In3GaTeSe3 (space group Pm), Pm order with 33% unlike pairs by r2SCAN+D3(BJ) (remark: doubtful: it includes the strain energy of another functional's geometry) -> E − E(Pm order, 39% unlike pairs) -1.536 meV/atom